When TiHfCN (space group P4/mmm) (+0.8% uniaxial strain along [001]) is calculated with PET-OMAD-S (machine-learned potential), the E_strained − E_unstrained is 1.225 meV per atom and the uniaxial tensile stress (negative in compression) is 4.379 GPa.